DFT results

Calculations on the calcium lanthanum nickel arsenide CaLaNi2As2 (P-3m1, trigonal) with r2SCAN meta-GGA yield a color coordinate L* of 71, a CIELAB a* of -1, a CIELAB b* (+ yellow, − blue) of 14 and a C* of 15.
Calculations on the palladium silver antimonide Pd3Ag2Sb2 (R-3m, rhombohedral) with r2SCAN meta-GGA yield a color coordinate L* of 79, a CIELAB a* of 1, a CIELAB b* (+ yellow, − blue) of 9 and a C* of 9.
With r2SCAN meta-GGA, we obtain for Mg5Ag6Au (Immm) a color coordinate L* of 85, a CIELAB a* of 7, a CIELAB b* (+ yellow, − blue) of -5 and a C* of 8.
Calculations on PtSbS (Pca21) with r2SCAN meta-GGA yield a color coordinate L* of 73, a CIELAB a* of 3, a CIELAB b* (+ yellow, − blue) of 4 and a C* of 5.
Calculations on La4PtTeSe2 (P2/m) with r2SCAN+rVV10 yield a color coordinate L* of 49, a CIELAB a* of 12, a CIELAB b* (+ yellow, − blue) of -10 and a C* of 15.
With r2SCAN meta-GGA, we obtain for the praseodymium nickel phosphide Pr2Ni12P7 (P-6, hexagonal) a color coordinate L* of 73, a CIELAB a* of 2, a CIELAB b* (+ yellow, − blue) of 6 and a C* of 7.
With r2SCAN meta-GGA, we obtain for the Sc-Pd-Ag compound Sc4PdAg (F-43m, cubic) a color coordinate L* of 81, a CIELAB a* of -4, a CIELAB b* (+ yellow, − blue) of 10 and a C* of 11.
With r2SCAN meta-GGA, we obtain for the Zr-Ni-Pd compound ZrNiPd2 (P4/mmm, tetragonal) a color coordinate L* of 84, a CIELAB a* of -1, a CIELAB b* (+ yellow, − blue) of 3 and a C* of 3.
With r2SCAN meta-GGA, we obtain for the lanthanum yttrium boride LaY3B24 (Pmmm, orthorhombic) a color coordinate L* of 45, a CIELAB a* of -5, a CIELAB b* (+ yellow, − blue) of -22 and a C* of 23.
Calculations on the rubidium zinc scandium fluoride Rb2Zn3ScF12 (R-3m, rhombohedral) with r2SCAN meta-GGA yield a color coordinate L* of 20, a CIELAB a* of 2, a CIELAB b* (+ yellow, − blue) of 9 and a C* of 9.
With r2SCAN meta-GGA, we obtain for the ytterbium gold silicide YbAu2Si2 (I4/mmm, tetragonal) a color coordinate L* of 72, a CIELAB a* of 0.00, a CIELAB b* (+ yellow, − blue) of -5 and a C* of 5.
With r2SCAN meta-GGA, we obtain for the cobalt manganese nitride Co3MnN4 (I-42m, tetragonal) a color coordinate L* of 80, a CIELAB a* of 0.00, a CIELAB b* (+ yellow, − blue) of 1 and a C* of 1.